DFT results

Crystal & Case & Theory & Remark & (+1/-1) charge transition level above the VBM of amorphous Al2O3 [eV] \\
\hline
interstitial hydrogen near the interface between amorphous Al2O3 and the underlying amorphous SiO2 & distance to interface 2 = 4.9 Å, in a-Al2O3, CN(O) = 1 at q = +1, CN(Al) = 2 at q = -1 & r2SCAN meta-GGA & one site in one model; includes a wider rearrangement of the stack; not converged with the cell's size; the same calculation in HSE06 missed its lab check & 2.79 \\